Formula, Space group, Theory, R(589 nm) [%], Index of refraction n for 589 nm light, k (589 nm), Index of refraction n for 193 nm light, k (193 nm)
Ba2OsRhO6, No. 148, PBEsol, 43.26, 0.933, 1.685, 1.660, 0.972